Simulation summary

Q: What does transition-state theory with Eckart tunneling on ωB97M-V//ωB97X-D3(BJ) give for BCl$_{3}$ + CH$_{3}$OH → BCl$_{2}$OCH$_{3}$ + HCl (gas-phase protonolysis) (remark: this method missed its lab check on rates)?
A: The log10 of the per-collision reaction probability at 100 °C in the high-pressure limit is -7.5, the log10 of the per-collision reaction probability at 200 °C in the high-pressure limit is -7.0, the log10 of the per-collision reaction probability at 300 °C in the high-pressure limit is -6.6 and the log10 of the per-collision reaction probability at 400 °C in the high-pressure limit is -6.2.

Q: What does transition-state theory on optB88-vdW//r2SCAN+rVV10 give for the reaction BuPO3H2* → BuPO3H2 at a full inhibitor layer of butylphosphonic acid (bound by BuPO3H2 + OH* → PC4H10O3* + H2O; 3.4 per nm²) on a-TiO$_{2}$ slab with 4.1 surface OH per nm² (surface cell area 1.46 nm²) (remark: r2SCAN+rVV10 missed its lab check on layers' densities and losses; one patch of a glass that a learned potential made; with estimated vibrations)?
A: The Arrhenius activation energy of the gaseous product's desorption step, 250 °C is 1.64 eV and the log10 of the desorption rate constant of the gaseous product in s⁻¹ at 250 °C is 3.9.

Q: What does DFT-r2SCAN give for a Zn atom (bonded to 4 O; 2.90 Å from the defect) at interstitial H (charge -1; as a hydroxyl; nearest metals Zn at 2.4 Å, Ga at 2.5 Å, Ga at 2.7 Å, Zn at 2.9 Å and Zn at 2.9 Å) in amorphous InGaZnO$_{4}$ (remark: such values missed their lab check; a learned potential made the glass; it may ionize in a larger cell; metals trap two of the electrons, and in HSE06 such forms are almost never as stable as charge +1)?
A: The QCC C_Q for Zn-67 is 26.6 MHz and the asymmetry parameter η of the electric field gradient tensor is 0.45.

Q: What does ωB97X-D3(BJ) give for gaseous GeF2(NH2)2 (name: diaminodifluorogermane)?
A: The Hirshfeld partial charge on germanium is 0.62 e, the net charge on each F atom from Hirshfeld population analysis is -0.25 e and the Hirshfeld q(NH2) per ligand is -0.06 e.

Q: What does HSE06 ΔSCF on r2SCAN+rVV10 geometries give for a C atom (in C9H17HfN2O3; bonded to H, 2 C and Hf; one of 5 alike) of the adsorbed product of the step O-Hf(C5H5)(NMe2)2* + O3 → O-Hf(C5H5)(NMe2)(NMeCH2-OOOH)* (earlier: HfCp(NMe2)3 binds at O-H and loses NMe2 as HNMe2) on hydroxylated α-cristobalite SiO$_{2}$(101) (single silanols, 4.9 OH/nm²) (0.61 nm⁻² coverage) (remark: its lab check passed, but had no case like this; the product may have lower forms)?
A: The C 1s core-level binding energy (CLBE, from the surface's pre-adsorption vacuum level, aligned to one measured peak) is 290.36 eV.

Q: What does DD-RSH-CAM give for Cu on Ga's site in wurtzite GaN in P63mc (remark: less sure for a partly filled d or f shell; this method missed its lab check)?
A: The (+/0) CTL above the VBM is 0.33 eV, the (+/0) CTL below the CBM is 3.31 eV, the (0/-) CTL above the VBM is 1.13 eV and the (0/-) CTL below the CBM is 2.51 eV.

Q: What does B3LYP-D4/C-PCM with no outer waters give for the aqueous [Zr(C$_{2}$H$_{4}$NO$_{2}$)(OH)$_{3}$(H$_{2}$O)] complex (distorted octahedral, singlet, ligand bound by 1 amine N and 1 carboxyl O; ligand, in any protonation state: glycinate)?
A: The Zr–O(carboxyl) distance is 2.161 Å, the Zr–N(amine) distance is 2.405 Å, the shortest Zr–O(hydroxo) bond distance is 1.996 Å, the longest Zr–OH bond is 2.009 Å and the Zr–OH2 bond length is 2.377 Å.

Q: What does HSE06 on r2SCAN geometries give for an extra Cu atom in amorphous WO3 (charge +1, Fermi level at mid-gap, mean over cells' lowest sites) (remark: not checked against measurements; a learned potential made the glass; the glass settled further in some cells)?
A: The solution energy (atomic Cu reference) is -5.05 eV.

Task: estimate the scalar-relativistic CCSD(T) result for a pair of neutral Mg and Nb atoms in vacuum (lowest electronic state found, classical scattering, repulsive part of the potential, vs. center-of-mass energy) (remark: not checked against measurements).
Answer: σ$_{m}$ at 100 eV 3.71 Å²

Q: What does r2SCAN+rVV10 give for XeF$_{2}$ adsorbed on Cl-terminated Ge(100)-(2×1) with one Cl per dimer atom (intact molecule, surface coverage 0.78 nm^-2) (remark: at best metastable, as a reacted form is lower in r2SCAN+rVV10)?
A: The min. nonbonded d(F···Ge), F in adsorbate, Ge in surface is 2.98 Å and the largest change in Xe-F bond length on adsorption is 0.061 Å.

Task: estimate the r2SCAN on r2SCAN+rVV10 geometries result for a surface Ni atom (bonded to 6 Al and 4 Ni, and to C of the adsorbate; 0.1 Å below the adsorbate-free surface's top heavy atom) beside intact adsorbed CF3COOH on bare NiAl(110) (coverage 1.08 per nm²).
Answer: ground-state Bader charge of Ni -1.35 e and Q$_{Bader}$ of Ni (final state, incl. core-hole charge) -0.70 e

Task: estimate the ωB97M-V//ωB97X-D3(BJ) result for the gas-phase dissociative electron attachment e⁻ + CuCp(PMe3) → Cu(PMe3)⁻ (as loosely held pieces) + Cp (remark: not checked against measurements).
Answer: thermodynamic threshold energy at 0 K 3.15 eV

Task: estimate the LC-ωPBE-D3(BJ)/SMD//B3LYP-D4 result for the aqueous cleavage of the Ge-O bond of Ge(OH)3-OGeH3 (a cluster model of GeO2) by HF (3 further explicit waters, etchant at 1 mol/L, associative path) (remark: this method missed its lab check).
Answer: Gibbs free energy barrier at 25 °C (largest rise from the reactants or any preceding minimum) 46.7 kJ/mol and log₁₀(k$_{TST}$/s⁻¹) per bond (25 °C, [etchant] = 1 M) 4.6

Q: What does ωB97M-V//ωB97X-D3(BJ) give for the gas-phase dissociation MeCH=NH⁺ → CH2CHNH⁺ (rearranged) + H (parent molecule: ethanimine) (remark: not checked against measurements)?
A: The dissociation energy D_0 is 2.60 eV.

Task: estimate the LAK on r2SCAN geometries result for an In atom (bonded to 6 O at 2.15 to 2.54 Å) in amorphous InGaZnO_x (In/Ga/Zn molar ratio 1/1/2) (quenched structure 6, no defects) (remark: such values missed their lab check, which had only other elements; a learned potential made the glass).
Answer: QCC C_Q for In-115 190 MHz

Q: What does r2SCAN-D4//ωB97X-D3(BJ) give for the gas-phase oxygen transfer Ru(tmm)(CO)2 + N2O → RuO(tmm)(CO)2 + N2 (tmm: trimethylenemethane) (remark: the same calculation in ωB97M-V missed its lab check on activation energies)?
A: The enthalpic barrier at 298 K from infinitely separated reactants along the triplet reaction path is 160.1 kJ/mol.

Task: estimate the HSE06 (relaxed in HSE06) result for interstitial F in amorphous In-Ga-Zn oxide (In:Ga:Zn = 1:3:6) (at a site where it rests at charge -1 as a fluoride ion, with F bonded to Zn at 2.06 Å, Zn at 2.09 Å, Zn at 2.23 Å, Fermi level at the conduction band minimum, against ½F2) (remark: a learned potential made the glass; not checked against measurements; one site in one model).
Answer: formation energy of the defect in the -1 charge state -3.64 eV

Task: estimate the ωB97M-V//ωB97X-D3(BJ) result for gaseous CF2Br (name: bromodifluoromethyl radical).
Answer: C(2p) character of the hole left by vertical ionisation 39 %, Br(4p) character of the hole left by vertical ionisation 24 %, F(2p) character of the hole left by vertical ionisation 19 %, C(2s) character of the hole left by vertical ionisation 13 %, proportion of the orbital vacated on vertical ionisation lying outside the occupied shells of the free atoms 5 % and root-mean-square orbital radius r$_{rms}$ of the electron removed by vertical ionization 1.5 Å

Q: What does r2SCAN on r2SCAN+rVV10 geometries give for one NH3 molecule in OSG network (SiCOH) of composition Si$_{27}$C$_{18}$O$_{45}$H$_{54}$ with 1.5 silicon atoms per CH3 group (diffusion bottleneck in a single cell, its center 1.9 Å from the closest atom of the guest-free glass, closest contact d(H···H) = 2.11 Å) (remark: not checked against measurements; the glass is a bond-switching model; what the saddle joins is unconfirmed; the barrier is only a lower bound for its path; a lower path may be missing)?
A: The activation energy of permeability (peak of the lowest-barrier path across the glass, gas-phase reference) is 0.13 eV and the activation energy for diffusion, from the most stable site to the top of the easiest path through the glass is 0.34 eV.

Q: What does RPBE at r2SCAN's lattice give for interstitial N in diamond cubic Si in Fd-3m (charge 0, Cs symmetry, local vibrational mode: the 3rd highest of 4, mostly of atoms other than the defect's N)?
A: The harmonic frequency calculated in the 64-atom host supercell with one k-point is 531 cm⁻¹.

Task: estimate the r2SCAN+rVV10//PBE0-D3(BJ) result for the gas-phase reaction Al(C2H5)2(CH3) → AlH(C2H5)(CH3) + C2H4 (remark: the same calculation in ωB97M-V missed its lab check on main-group barriers; the saddle lies below the separated products).
Answer: Eyring activation enthalpy at 298 K (single step) 107.7 kJ/mol

Q: What does r2SCAN+rVV10 on r2SCAN geometries give for one impact of a neutral 35 eV Ar atom on NH$_{2}$/NH-terminated amorphous Si$_{3}$N$_{4}$ after structural rearrangement (incident along the normal, aimed at a point 0.1 Å from the middle of the widest gap between the top atoms, on a line that passes 1.87 Å from H 2.1 Å below the top and 0.54 Å from N 3.1 Å below the top, slab at 0 K, at the moment of the greatest force on the projectile) (remark: not checked against measurements; one trajectory, not a mean; a learned potential made the glass)?
A: The potential energy with respect to the substrate at rest and the projectile at infinite separation is 12.05 eV.

Task: estimate the DFT-r2SCAN result for hydrogen at an interstitial site in ferroelectric orthorhombic HfO$_{2}$ (N↑ − N↓ equivalent to 0 μB at q = +1 and 1 μB at q = 0) (remark: one charge is never the lowest (negative U); from an extrapolated curve; such values missed their lab check).
Answer: lattice relaxation energy in charge state 0, starting from the relaxed structure of charge state +1 1.34 eV and HR factor, q = 0, starting at the q = +1 geometry 31

Task: estimate the rev-vdW-DF2//r2SCAN+rVV10 result for the reaction HfCl4 → HfCl3* + Cl* at a full inhibitor layer of aniline (bound by aniline + OH* → C6H6N* + H2O; 3.8 per nm²) on amorphous RuO$_{2}$ film on Ru(0001) bearing 3.8 OH/nm² (model of the native oxide on Ru) (surface cell area 1.57 nm²) (remark: not checked against measurements; its electronic state is in doubt; one patch of a glass that a learned potential made; the top may be a constrained point on the way into the layer).
Answer: transition-state energy relative to the separated reactants 0.99 eV and transition-state energy difference between the inhibited and uninhibited surfaces (inhibited − uninhibited, each at its best site) 2.63 eV